Simulation summary

With rev-vdW-DF2, we obtain for an ordered monolayer of the amine C10H6F17N (R-NH2 → RNH2*, R = 1H,1H,2H,2H-perfluorodecyl) on clean Ag(111) (2.32 molecules per nm², 1 per cell) (remark: this kind of calculation missed its lab check) a monolayer thickness (top atom of the uncoated surface to top atom of the molecules, excluding H) of 10.6 angstrom.
Calculations on an ordered monolayer of the phosphonic acid C10H6F17O3P (R-PO(OH)2 → RPO3* + H2, R = 1H,1H,2H,2H-perfluorodecyl) on bare Rh(111) (3.22 molecules per nm², 2 per cell) with rev-vdW-DF2 (remark: this kind of calculation missed its lab check) yield a monolayer thickness (top atom of the uncoated surface to top atom of the molecules, excluding H) of 14.9 angstrom.
With rev-vdW-DF2, we obtain for an ordered monolayer of the alcohol C12H26O (R-OH → RO* + ½ H2, R = dodecyl) on clean Ta(110) (3.72 molecules per nm², 2 per cell) (remark: this kind of calculation missed its lab check) a monolayer thickness (top atom of the uncoated surface to top atom of the molecules, excluding H) of 11.5 angstrom.
Calculations on an ordered monolayer of the amine C4H11N (R-NH2 → RNH2*, R = butyl) on clean rutile GeO₂(110) (4.2 molecules per nm², 3 per cell) with rev-vdW-DF2 (remark: this kind of calculation missed its lab check; sensitive to the slab's thickness; not every molecule is bonded to the surface) yield a monolayer thickness (top atom of the uncoated surface to top atom of the molecules, excluding H) of 4.8 angstrom.
Calculations on an ordered monolayer of the thiol C8H18S (R-SH → RS* + ½ H2, R = octyl) on clean Pd(111) (3.81 molecules per nm², 1 per cell) with rev-vdW-DF2 (remark: this kind of calculation missed its lab check; r2SCAN+rVV10's magnetism here may be an artefact) yield a monolayer thickness (top atom of the uncoated surface to top atom of the molecules, excluding H) of 8.7 angstrom.
Calculations on an ordered monolayer of the phosphonic acid C11H25O4P (R-PO(OH)2 → RPO3H* + H*, R = 11-hydroxyundecyl, H* on a surface anion) on adsorbate-free AlN(101̄0) (3.24 molecules per nm², 1 per cell) with rev-vdW-DF2 (remark: this kind of calculation missed its lab check; protons moved, so the layer isn't quite the equation's product) yield a monolayer thickness (top atom of the uncoated surface to top atom of the molecules, excluding H) of 12.0 angstrom.
Calculations on an ordered monolayer of the carboxylic acid C7H6O2 (R-COOH → RCOO* + ½ H2, R = phenyl) on clean Al(111) (3.63 molecules per nm², 1 per cell) with rev-vdW-DF2 (remark: this kind of calculation missed its lab check) yield a monolayer thickness (top atom of the uncoated surface to top atom of the molecules, excluding H) of 7.0 angstrom.
With rev-vdW-DF2, we obtain for an ordered monolayer of the thiol C6HF5S (R-SH → RS* + ½ H2, R = pentafluorophenyl) on clean Ni(111) (3.21 molecules per nm², 2 per cell) (remark: this kind of calculation missed its lab check) a monolayer thickness (top atom of the uncoated surface to top atom of the molecules, excluding H) of 5.8 angstrom.
Calculations on an ordered monolayer of C6H6O (R-OH → RO* + ½ H2, R = phenyl) on clean Au(111) (4.58 molecules per nm², 2 per cell) with rev-vdW-DF2 (remark: this kind of calculation missed its lab check; without the herringbone reconstruction) yield a monolayer thickness (top atom of the uncoated surface to top atom of the molecules, excluding H) of 5.6 angstrom.
Calculations on an ordered monolayer of the amine C4H11N (R-NH2 → RNH2*, R = butyl) on clean rutile SnO₂(110) (3.11 molecules per nm², 2 per cell) with rev-vdW-DF2 (remark: this kind of calculation missed its lab check; sensitive to the slab's thickness) yield a monolayer thickness (top atom of the uncoated surface to top atom of the molecules, excluding H) of 3.4 angstrom.
Calculations on an ordered monolayer of the phosphonic acid C2H7O3P (R-PO(OH)2 → RPO3H* + ½ H2, R = ethyl) on bare Ir(111) (5.24 molecules per nm², 1 per cell) with rev-vdW-DF2 (remark: this kind of calculation missed its lab check) yield a monolayer thickness (top atom of the uncoated surface to top atom of the molecules, excluding H) of 5.4 angstrom.
With rev-vdW-DF2, we obtain for an ordered monolayer of the phosphonic acid C8H19O3P (R-PO(OH)2 → RPO3H* + H*, R = octyl, H* on a surface anion) on bare hexagonal La2O3(0001) (2.99 molecules per nm², 2 per cell) (remark: this kind of calculation missed its lab check; protons moved, so the layer isn't quite the equation's product; includes a rearrangement of the surface) a monolayer thickness (top atom of the uncoated surface to top atom of the molecules, excluding H) of 8.0 angstrom.